Computed values

amorphous InGaZnO$_4$ generated with a cooling rate of 3 K/ps, In atom (neighbours O at 2.07, 2.15, 2.18, 2.19, 2.22 and 2.24 Å; nearest metal Zn at 3.02 Å; 3.31 Å from the defect) at an O vacancy with one H 4.1 Å away (charge 0; as H on metal; the missing O was bonded to 1 In, 1 Ga and 1 Zn; the metals nearest to the vacant site are In at 2.2 Å, Zn at 2.3 Å, In at 2.5 Å, Zn at 2.5 Å and Zn at 3.2 Å) | LAK on r²SCAN geometries (remark: not checked against measurements; a learned potential made the glass; the structure isn't a minimum in HSE06; it may ionize in a larger cell; the isotropic part lacks core polarization; this form is never the stable one in HSE06) | isotropic hyperfine parameter a for In-115 138 MHz | smallest-magnitude principal value of the ¹¹⁵In hyperfine tensor 135 MHz | principal ¹¹⁵In hyperfine coupling constant of intermediate magnitude 135 MHz | principal value of A(¹¹⁵In) with the largest magnitude 143 MHz
a-In–Ga–Zn–O with cation ratio In:Ga:Zn = 2:1:3, In atom (neighbours O at 2.11, 2.13, 2.18, 2.22, 2.27 and 2.36 Å; nearest metal In at 3.07 Å; 4.39 Å from the defect) at an O vacancy with one H 2.1 Å away (charge 0; as H on metal; the missing O was bonded to 2 In, 1 Ga and 1 Zn; the metals nearest to the vacant site are In at 1.7 Å, In at 1.8 Å, Ga at 2.5 Å, Zn at 2.6 Å and Zn at 3.2 Å) | HSE06 on r²SCAN geometries (remark: not checked against measurements; a learned potential made the glass; this method's Ga and In couplings were 30 to 70% too small in two measured radicals; the isotropic part lacks core polarization; this form is never the stable one in HSE06) | isotropic hyperfine parameter a for In-115 -24.0 MHz | smallest-magnitude principal value of the ¹¹⁵In hyperfine tensor -23.4 MHz | principal ¹¹⁵In hyperfine coupling constant of intermediate magnitude -24.0 MHz | principal value of A(¹¹⁵In) with the largest magnitude -24.5 MHz
amorphous In-Ga-Zn oxide (In:Ga:Zn = 4:1:1), metal with the most spin at an O vacancy holding one H (charge 0; with one electron trapped on metals) | r²SCAN (remark: not checked against measurements; a learned potential made the glass; this method's Ga and In couplings were 30 to 70% too small in two measured radicals; the isotropic part lacks core polarization; such forms are almost never the stable ones; most sites may ionize in a larger cell; some sites aren't minima in HSE06) | mean ¹¹⁵In Fermi-contact coupling over 5 sites that are In 2816 MHz | ¹¹⁵In isotropic hyperfine constant A$_{iso}$ (lowest of the 5 sites at which that atom is In) 1502 MHz | isotropic part of the ¹¹⁵In hyperfine tensor (highest across 5 sites where the atom concerned is In) 4590 MHz | 1σ of the ¹¹⁵In Fermi-contact hyperfine coupling across 5 sites where that is In 1268 MHz
a-In–Ga–Zn–O with cation ratio In:Ga:Zn = 1:2:1, In atom (neighbours O at 2.07, 2.14, 2.14, 2.17, 2.23 and 2.57 Å; nearest metal Ga at 2.94 Å; 5.16 Å from the defect) at an O vacancy holding one H (charge 0; as H on metal; the missing O was bonded to 1 In, 1 Ga and 1 Zn; nearest metals Ga at 1.8 Å, Zn at 2.2 Å, In at 2.5 Å, Zn at 3.2 Å and Ga at 3.2 Å) | LAK on r²SCAN geometries (remark: not checked against measurements; a learned potential made the glass; the isotropic part lacks core polarization; this form is never the stable one in HSE06) | isotropic hyperfine parameter a for In-115 69.3 MHz | smallest-magnitude principal value of the ¹¹⁵In hyperfine tensor 67.4 MHz | principal ¹¹⁵In hyperfine coupling constant of intermediate magnitude 67.5 MHz | principal value of A(¹¹⁵In) with the largest magnitude 72.8 MHz
amorphous indium-gallium oxide (3:1 In:Ga), In atom (neighbours O at 2.07, 2.13, 2.15, 2.21, 2.27 and 2.43 Å; nearest metal Ga at 2.94 Å; 4.46 Å from the defect) at an O vacancy with one H 3.4 Å away (charge 0; as H on metal; the missing O was bonded to 2 In and 1 Ga; the metals nearest to the vacant site are In at 2.0 Å, In at 2.1 Å, In at 3.4 Å, In at 3.5 Å and In at 3.7 Å) | r²SCAN (remark: not checked against measurements; a learned potential made the glass; this method's Ga and In couplings were 30 to 70% too small in two measured radicals; the isotropic part lacks core polarization; this form is never the stable one in HSE06) | isotropic hyperfine parameter a for In-115 45.1 MHz | smallest-magnitude principal value of the ¹¹⁵In hyperfine tensor 43.4 MHz | principal ¹¹⁵In hyperfine coupling constant of intermediate magnitude 44.0 MHz | principal value of A(¹¹⁵In) with the largest magnitude 47.9 MHz
a-In–Ga–Zn–O with cation ratio In:Ga:Zn = 2:3:1, In atom (neighbours O at 2.07, 2.12 and 2.16 Å; H at 1.97 Å; nearest metal Ga at 2.99 Å; 1.79 Å from the defect) at an O vacancy with one H 2.3 Å away (charge 0; as H on metal; the missing O was bonded to 2 In and 1 Ga; the metals nearest to the vacant site are Ga at 1.7 Å, In at 1.8 Å, In at 2.5 Å, Ga at 2.9 Å and Zn at 3.1 Å) | HSE06 on r²SCAN geometries (remark: not checked against measurements; a learned potential made the glass; this method's Ga and In couplings were 30 to 70% too small in two measured radicals; the isotropic part lacks core polarization; this form is never the stable one in HSE06) | isotropic hyperfine parameter a for In-115 1383 MHz | smallest-magnitude principal value of the ¹¹⁵In hyperfine tensor 1325 MHz | principal ¹¹⁵In hyperfine coupling constant of intermediate magnitude 1337 MHz | principal value of A(¹¹⁵In) with the largest magnitude 1486 MHz
a-In–Ga–Zn–O with cation ratio In:Ga:Zn = 2:1:2, In atom (neighbours O at 2.06, 2.11, 2.19, 2.26, 2.29 and 2.49 Å; nearest metal Ga at 2.86 Å; 5.68 Å from the defect) at an O vacancy holding one H (charge 0; as H on metal; the missing O was bonded to 2 In and 1 Zn; nearest metals Zn at 1.8 Å, In at 2.2 Å, In at 2.3 Å, Zn at 2.9 Å and Ga at 3.5 Å) | r²SCAN (remark: not checked against measurements; a learned potential made the glass; it may ionize in a larger cell; this method's Ga and In couplings were 30 to 70% too small in two measured radicals; the isotropic part lacks core polarization; this form is never the stable one in HSE06) | isotropic hyperfine parameter a for In-115 209 MHz | smallest-magnitude principal value of the ¹¹⁵In hyperfine tensor 203 MHz | principal ¹¹⁵In hyperfine coupling constant of intermediate magnitude 204 MHz | principal value of A(¹¹⁵In) with the largest magnitude 219 MHz
a-In–Ga–Zn–O with cation ratio In:Ga:Zn = 4:2:3, In atom (neighbours O at 2.07, 2.12, 2.19, 2.26 and 2.37 Å; H at 2.06 Å; nearest metal Ga at 3.16 Å; 2.06 Å from the defect) at an O vacancy with one H 2.8 Å away (charge 0; as H on metal; the missing O was bonded to 2 In and 1 Ga; the metals nearest to the vacant site are Ga at 1.8 Å, Ga at 2.3 Å, In at 2.4 Å, Zn at 2.5 Å and In at 2.9 Å) | r²SCAN (remark: not checked against measurements; a learned potential made the glass; it may ionize in a larger cell; this method's Ga and In couplings were 30 to 70% too small in two measured radicals; the isotropic part lacks core polarization; this form is never the stable one in HSE06) | isotropic hyperfine parameter a for In-115 124 MHz | smallest-magnitude principal value of the ¹¹⁵In hyperfine tensor 112 MHz | principal ¹¹⁵In hyperfine coupling constant of intermediate magnitude 115 MHz | principal value of A(¹¹⁵In) with the largest magnitude 144 MHz